Simulation summary

| formula | space group | method | result | experiment |
|---|---|---|---|---|
| TiP₄ | C2/c | r2SCAN meta-GGA | mass per unit volume 3.29 g/cc; energy of cohesion 4.13 eV atom⁻¹; N(E_F) 0.36 per eV per atom | - |
| NaAlSiO4 | Pnma | r2SCAN meta-GGA | mass per unit volume 3.85 g/cc; energy relative to the most stable decomposition products 163 meV atom⁻¹; energy of cohesion 5.77 eV atom⁻¹ | NaAlSiO4 (nephelite, P63): density = 2.619 g/cm³ (294 K) |
| YPtSn | P6̄2m | r2SCAN meta-GGA | mass per unit volume 10.29 g/cc; energy relative to the most stable decomposition products -155 meV atom⁻¹; energy of cohesion 5.52 eV atom⁻¹; N(E_F) 0.29 per eV per atom | - |
| dolomite CaMg(CO₃)₂ | - | r2SCAN+rVV10 | mass per unit volume 2.91 g/cc; energy relative to the most stable decomposition products -2 meV atom⁻¹; energy of cohesion 6.03 eV atom⁻¹ | density = 2860 kg/m³, or 2.86 g/cm³ (dolomite, 300 K) |
| Pt2Ge | I4/mmm | r2SCAN meta-GGA | mass per unit volume 15.42 g/cc; energy relative to the most stable decomposition products -33 meV atom⁻¹; energy of cohesion 5.51 eV atom⁻¹; N(E_F) 0.25 per eV per atom | - |
| BaIr₂Ge₂ | P2₁/c | r2SCAN+rVV10 | mass per unit volume 10.22 g/cc; energy relative to the most stable decomposition products 7 meV atom⁻¹; energy of cohesion 5.79 eV atom⁻¹; N(E_F) 0.33 per eV per atom | - |
| Pb₇Ge₂Te₁₀ | R3̄m | r2SCAN meta-GGA | mass per unit volume 7.55 g/cc; energy of cohesion 2.95 eV atom⁻¹; N(E_F) 0.622 per eV per atom | - |
| K₃Cu₃Sb₂ | R3̄m | r2SCAN+rVV10 | mass per unit volume 4.19 g/cc; energy relative to the most stable decomposition products 84 meV atom⁻¹; energy of cohesion 2.86 eV atom⁻¹ | - |
| C15 LaOs2 | Fd-3m | r2SCAN meta-GGA | mass per unit volume 14.98 g/cc; energy of cohesion 6.75 eV atom⁻¹; N(E_F) 1.07 per eV per atom | - |
| Eu₂Cu₃P₄ | P4̄m2 | r2SCAN meta-GGA | mass per unit volume 6.66 g/cc; energy relative to the most stable decomposition products 5 meV atom⁻¹; energy of cohesion 4.07 eV atom⁻¹; N(E_F) 0.34 per eV per atom | - |
| Ca₃Mg₂Bi₂Te₂ | R3̄m | r2SCAN meta-GGA | mass per unit volume 4.97 g/cc; energy relative to the most stable decomposition products 11 meV atom⁻¹; energy of cohesion 3.32 eV atom⁻¹ | - |
| Sc2Ti8As11 | P-6m2 | r2SCAN meta-GGA | mass per unit volume 5.59 g/cc; energy relative to the most stable decomposition products 47 meV atom⁻¹; energy of cohesion 4.73 eV atom⁻¹; N(E_F) 0.48 per eV per atom | - |
| orthorhombic YAlO₃ | - | r2SCAN meta-GGA | mass per unit volume 5.35 g/cc; energy relative to the most stable decomposition products -2 meV atom⁻¹; energy of cohesion 6.89 eV atom⁻¹ | density = 5.37 g/cm³ (298 K, Ce-activated) |
| γ-CuI | F4̄3m | r2SCAN meta-GGA | mass per unit volume 5.79 g/cc; energy relative to the most stable decomposition products 22 meV atom⁻¹; energy of cohesion 2.77 eV atom⁻¹ | density = 5.653 g/cm³ (288 K), cohesive energy = 124.6 kcal/mol (298 K) |
| AlRh₃Te₆ | R3̄ | r2SCAN meta-GGA | mass per unit volume 7.80 g/cc; energy of cohesion 3.80 eV atom⁻¹; N(E_F) 0.355 per eV per atom | - |
| PtCu | P4/mmm | DFT (PBE) | mass per unit volume 15.47 g/cc; energy relative to the most stable decomposition products 38 meV atom⁻¹; energy of cohesion 4.65 eV atom⁻¹; N(E_F) 0.94 per eV per atom | PtCu (rhombohedral mineral, R-3m): density = 15.63 g/cm³ (calculated from X-ray cell) |
| PrPt6B2 | R-3m | r2SCAN meta-GGA | mass per unit volume 15.72 g/cc; N(E_F) 0.339 per eV per atom | - |
| La₃Si | I4/mmm | DFT (PBE) | mass per unit volume 6.42 g/cc; energy relative to the most stable decomposition products 160 meV atom⁻¹; energy of cohesion 4.56 eV atom⁻¹; N(E_F) 1.23 per eV per atom | - |
| Ra3Pd8 | P-4m2 | r2SCAN meta-GGA | mass per unit volume 9.94 g/cc; energy of cohesion 3.76 eV atom⁻¹; N(E_F) 0.58 per eV per atom | - |
| RbCdAlF6 | F-43m | r2SCAN meta-GGA | mass per unit volume 4.21 g/cc; energy relative to the most stable decomposition products 51 meV atom⁻¹; energy of cohesion 4.39 eV atom⁻¹ | - |
| LuPaO₄ | I4₁/amd | r2SCAN meta-GGA | mass per unit volume 10.37 g/cc; energy relative to the most stable decomposition products -126 meV atom⁻¹; energy of cohesion 7.66 eV atom⁻¹ | - |
| Ba₃Ca₃IrPt₂ | P6̄2m | r2SCAN meta-GGA | mass per unit volume 6.92 g/cc; energy relative to the most stable decomposition products 60 meV atom⁻¹; energy of cohesion 4.00 eV atom⁻¹; N(E_F) 0.32 per eV per atom | - |
| elpasolite Cs₂NaScCl₆ | - | r2SCAN+rVV10 | mass per unit volume 3.22 g/cc; energy relative to the most stable decomposition products -29 meV atom⁻¹; energy of cohesion 3.96 eV atom⁻¹ | - |
| ScOF | Pmmn | r2SCAN+D4 | mass per unit volume 3.82 g/cc | - |